DFT results

- a-HfO2/a-InGaZn4O7 stack, O atom (bonded to 1 H at 0.97 Å, 1 Zn at 1.96 Å and 1 Hf at 2.18 Å; bonded to the added H; 0.7 Å into the amorphous InGaZn4O7 from the interface) at an O vacancy with added 2 H (charge +4; 2.0 Å into the amorphous InGaZn4O7 from the interface) in a stack: PBEsol ΔSCF on HSE06 geometries (remark: atoms' shifts narrowly missed their lab check; one small model of the interface; includes a wider rearrangement of the stack; the passivant doesn't stay bonded at the defect) O 1s CLS vs. the same atom with the defect absent 2.10 eV, O 1s initial-state shift referenced to the same atom without the defect 1.49 eV, core-hole screening contribution to the O 1s shift with respect to the same atom in the absence of the defect 0.61 eV
- crystalline InGaZnO4 (R3m) at a substitutional V doping level of 1.4×10²¹/cm³ (Zn-site fraction 11.1%), layered Ga/Zn ordering, periodically repeated neutral impurities, r2SCAN lattice of the pure host crystal, spin-orbit coupling not included: r2SCAN (remark: not checked against measurements) E_F − E_C (rigid-band approximation, undoped host at the same electron concentration) 1.338 eV, g(E_F) of the undoped host in the rigid-band model at equal electron concentration 2.1e+21 per eV per cm³
- ordered Ga0.875Al0.125As [F-43m], interstitial Zn, ordered alloy: HSE06 (remark: a lower state may be missing; spin-orbit coupling matters here, and is left out; a charge may not be stable; this method missed its lab check) (+2/+1) charge transition level above the VBM 1.07 eV, (+2/+1) charge transition level below the CBM 0.42 eV, (+1/0) charge transition level above the VBM 1.10 eV, (+1/0) charge transition level below the CBM 0.39 eV
- gaseous NbF5(py)⁻, doublet, anion of: pentafluoro(pyridine)niobium: ωB97X-D3(BJ) largest fluorine–niobium–nitrogen bond angle 180 deg
- reaction Zr(CH3O)(MeCp)2(CH3)(g) + 3 Al(CH3)3(g) → ZrAl3(s) + 7/3 cyclo[C(CH2)CHCHCHCH](g) + CO(g) + 1/2 H2(g) + 8 CH4(g): rev-vdW-DF2 (remark: this method missed its lab check, putting depositions too far uphill) reaction energy (electronic) 1.85 eV, reaction free energy at 200 °C with each gas at 1 bar -2.46 eV, reaction free energy at 300 °C with each gas at 1 bar -3.29 eV, reaction free energy at 400 °C with each gas at 1 bar -4.09 eV
- amorphous In-Ga oxide (In:Ga = 2:1), In atom (bonded to 6 O; 2.70 Å from the defect) at interstitial H (charge -1; as a hydroxyl; nearest metals Ga at 2.4 Å, In at 2.7 Å, In at 2.8 Å, Ga at 2.8 Å and In at 3.0 Å): r2SCAN (remark: such values missed their lab check, which had only other elements; a learned potential made the glass; it may ionize in a larger cell; metals trap two of the electrons, and in HSE06 such forms are almost never as stable as charge +1) ¹¹⁵In NMR quadrupolar coupling parameter C_Q 294 MHz, electric field gradient asymmetry parameter 0.33
- NiSi [Pnma], K diffusing by the vacancy mechanism, Si-site species + V_Si pair, cell setting with b < a < c: r2SCAN (remark: not checked against measurements; an upper bound; activation energies built on it missed their lab check) migration energy along [010] 1.09 eV, upper bound on the barrier to 3D long-range migration, E_m 2.22 eV, E_saddle,max (solute hops) − E_min (solute–vacancy pair) 0.39 eV
- HfB2 [P6/mmm], Ag in solid solution, rich limits from the elemental reference phases or the onset of spontaneous vacancy formation, neglecting secondary compound phases: RPBE on r2SCAN geometries (remark: the same calculation in r2SCAN missed its lab check; may not be converged with the cell's size; this route is in doubt) activation energy for Hf-vacancy-mediated diffusion at equilibrium under Hf-rich conditions, referenced to the most stable site 10.55 eV, equilibrium activation energy Q for diffusion via Hf vacancies in the B-rich limit, measured from its lowest-energy site 6.30 eV